DFT results

Compound, Case, Method, Remark, Result
amorphous Ga-Zn oxide (Ga:Zn = 5:1), "O atom (bonded to 1 Ga and 2 Zn; 3.15 Å from the defect) at an O vacancy holding two H (charge +2; as one H on metal and a hydroxyl; the missing O was bonded to 3 Ga; nearest metals Ga at 1.8 Å, Ga at 1.9 Å, Ga at 2.2 Å, Ga at 3.4 Å and Ga at 3.7 Å)", HSE06 on r2SCAN geometries, such values missed their lab check; a learned potential made the glass, quadrupole coupling C_Q of ¹⁷O 4.98 MHz
underdense amorphous InGaZnO4 of density 4.75 g/cm³, "O atom (bonded to 1 In, 1 Ga and 1 Zn; 2.93 Å from the defect) at an O vacancy holding one H (charge -1; as H on metal; the missing O was bonded to 2 In, 1 Ga and 1 Zn; nearest metals Zn at 2.1 Å, Ga at 2.2 Å, In at 2.6 Å, Ga at 3.2 Å and In at 3.2 Å)", HSE06 on r2SCAN geometries, "such values missed their lab check; a learned potential made the glass; it may ionize in a larger cell; metals trap two of the electrons, and in HSE06 such forms are almost never as stable as charge +1; includes a lasting rearrangement of the glass", quadrupole coupling C_Q of ¹⁷O 4.42 MHz
amorphous In-Ga-Zn oxide (In:Ga:Zn = 5:1:3), "O atom (bonded to 2 In and 1 Ga at 1.93 to 2.22 Å), defect-free, quenched sample 3", r2SCAN with semicore states, such values missed their lab check; a learned potential made the glass, quadrupole coupling C_Q of ¹⁷O -3.36 MHz
amorphous In-Zn oxide (In:Zn = 1:5), "O atom (bonded to 4 Zn; 3.41 Å from the defect) at an O vacancy holding two H (charge +2; as one H on metal and a hydroxyl; the missing O was bonded to 3 In; nearest metals In at 2.1 Å, In at 2.2 Å, In at 2.9 Å, Zn at 3.5 Å and In at 3.6 Å)", LAK on r2SCAN geometries, such values missed their lab check; a learned potential made the glass, quadrupole coupling C_Q of ¹⁷O -1.21 MHz
"amorphous mixed oxide of indium, gallium and zinc in the atomic proportions 1:4:1", "O atom (bonded to 1 In and 2 Ga; to 1 In, 2 Ga and 1 Zn without the defect; 3.48 Å from the defect) at interstitial H (charge +1; as a hydroxyl; nearest metals In at 2.4 Å, Ga at 2.5 Å, Ga at 2.6 Å, Ga at 2.8 Å and Ga at 3.0 Å)", r²SCAN, such values missed their lab check; a learned potential made the glass, quadrupole coupling C_Q of ¹⁷O 5.50 MHz; field-gradient asymmetry η 0.08
"amorphous mixed oxide of indium, gallium and zinc in the atomic proportions 3:1:2", "O atom (bonded to 3 In and 1 Zn; 3.26 Å from the defect) at interstitial H (charge +1; as a hydroxyl; nearest metals Ga at 2.4 Å, In at 2.6 Å, In at 2.6 Å, Zn at 2.7 Å and In at 2.8 Å)", r²SCAN, such values missed their lab check; a learned potential made the glass, quadrupole coupling C_Q of ¹⁷O 3.11 MHz; field-gradient asymmetry η 0.79
"amorphous mixed oxide of indium, gallium and zinc in the atomic proportions 2:1:2", "O atom (bonded to 2 Ga and 1 Zn; 2.79 Å from the defect) at an O vacancy holding one H (charge -1; as H on metal; the missing O was bonded to 1 In, 1 Ga and 2 Zn; nearest metals Ga at 1.5 Å, In at 1.9 Å, Zn at 2.2 Å, In at 3.0 Å and In at 3.6 Å)", HSE06 on r2SCAN geometries, "such values missed their lab check; a learned potential made the glass; metals trap two of the electrons, and in HSE06 such forms are almost never as stable as charge +1", quadrupole coupling C_Q of ¹⁷O 5.17 MHz
"amorphous mixed oxide of indium, gallium and zinc in the atomic proportions 10:1:1", "O atom (bonded to 4 In; 3.44 Å from the defect) at an O vacancy (charge 0; the missing O was bonded to 2 In and 1 Ga; nearest metals In at 1.7 Å, In at 1.8 Å, Ga at 2.2 Å, In at 3.6 Å and Zn at 3.8 Å)", HSE06 on r2SCAN geometries, such values missed their lab check; a learned potential made the glass; it may ionize in a larger cell, quadrupole coupling C_Q of ¹⁷O -3.26 MHz
a-InGaO (In:Ga = 3:1), "O atom (bonded to 2 In and 1 Ga; 3.16 Å from the defect) at an O vacancy (charge 0; the missing O was bonded to 4 In; nearest metals In at 1.8 Å, In at 2.2 Å, In at 2.3 Å, In at 2.4 Å and Ga at 3.6 Å)", HSE06 on r2SCAN geometries, such values missed their lab check; a learned potential made the glass, quadrupole coupling C_Q of ¹⁷O 5.82 MHz
a-InZnO (In:Zn = 2:1), "O atom (bonded to 3 In and 1 Zn; to 4 In without the defect; 2.97 Å from the defect) at interstitial H (charge -1; as H on metal; nearest metals Zn at 1.7 Å, In at 1.8 Å, Zn at 3.0 Å, In at 3.2 Å and In at 3.3 Å)", r²SCAN, "such values missed their lab check; a learned potential made the glass; usually not the lowest form at this charge; the sign means little, as η is near 1", quadrupole coupling C_Q of ¹⁷O -1.61 MHz; field-gradient asymmetry η 0.95
"amorphous mixed oxide of indium, gallium and zinc in the atomic proportions 2:2:1", "O atom (bonded to 2 In and 1 Ga; 3.56 Å from the defect) at interstitial H (charge -1; as H on metal; nearest metals In at 1.7 Å, In at 3.1 Å, In at 3.2 Å, Ga at 3.4 Å and Ga at 3.5 Å)", LAK on r2SCAN geometries, such values missed their lab check; a learned potential made the glass; usually not the lowest form at this charge; includes a lasting rearrangement of the glass, quadrupole coupling C_Q of ¹⁷O 4.60 MHz
a-InGaO (In:Ga = 1:1), "O atom (bonded to 3 In and 1 Ga at 1.85 to 2.43 Å), non-defective cell, melt-quench realization 4", HSE06 on r2SCAN geometries, such values missed their lab check; a learned potential made the glass, quadrupole coupling C_Q of ¹⁷O -3.16 MHz
a-GaZnO (Ga:Zn = 1:2), "O atom (bonded to 2 Ga and 1 Zn; 2.91 Å from the defect) at an O vacancy holding one H (charge -1; as H on metal; the missing O was bonded to 2 Ga and 2 Zn; nearest metals Ga at 1.8 Å, Zn at 2.6 Å, Zn at 2.8 Å, Zn at 3.3 Å and Zn at 3.4 Å)", LAK on r2SCAN geometries, "such values missed their lab check; a learned potential made the glass; metals trap two of the electrons, and in HSE06 such forms are almost never as stable as charge +1; includes a lasting rearrangement of the glass", quadrupole coupling C_Q of ¹⁷O 4.25 MHz
a-GaZnO (Ga:Zn = 2:1), "O atom (bonded to 3 Ga; 3.27 Å from the defect) at an O vacancy holding one H (charge -1; as H on metal; the missing O was bonded to 2 Ga and 1 Zn; nearest metals Ga at 1.4 Å, Zn at 1.5 Å, Ga at 2.1 Å, Zn at 3.1 Å and Ga at 3.3 Å)", HSE06 on r2SCAN geometries, "such values missed their lab check; a learned potential made the glass; metals trap two of the electrons, and in HSE06 such forms are almost never as stable as charge +1", quadrupole coupling C_Q of ¹⁷O 5.66 MHz
"amorphous mixed oxide of indium, gallium and zinc in the atomic proportions 1:3:2", "O atom (bonded to 2 Ga and 1 Zn at 1.83 to 1.94 Å), non-defective cell, melt-quench realization 1", r²SCAN, such values missed their lab check; a learned potential made the glass, quadrupole coupling C_Q of ¹⁷O 5.42 MHz; field-gradient asymmetry η 0.46
"amorphous mixed oxide of indium, gallium and zinc in the atomic proportions 1:2:1", "O atom (bonded to 1 In, 1 Ga and 1 Zn; 3.70 Å from the defect) at an O vacancy (charge 0; the missing O was bonded to 3 In; nearest metals In at 1.8 Å, In at 2.0 Å, In at 2.6 Å, Ga at 3.4 Å and Ga at 4.0 Å)", HSE06 on r2SCAN geometries, such values missed their lab check; a learned potential made the glass; includes a lasting rearrangement of the glass, quadrupole coupling C_Q of ¹⁷O 5.07 MHz